Calculated properties

TiNi<sub>2</sub>Ge (space group #225), neutral Ni vacancy (VNi), Ni-rich limit / r2SCAN / ΔE<sub>f</sub> without atomic relaxation 0.40 eV / change in total magnetic moment 0.0 μB
PbSnTe2 (space group R3m), neutral Pb vacancy, Pb-rich / r²SCAN+rVV10 / ΔE<sub>f</sub> without atomic relaxation 1.03 eV / change in total magnetic moment 0.0 μB
D03 Mg<sub>3</sub>La, neutral Mg vacancy (VMg), 8c site (0.25, 0.25, 0.25), under Mg-rich conditions / r2SCAN / ΔE<sub>f</sub> without atomic relaxation 1.12 eV
MnP-type cobalt monophosphide, neutral P vacancy (VP), P-rich limit / r2SCAN / ΔE<sub>f</sub> without atomic relaxation 1.97 eV / change in total magnetic moment -3.8 μB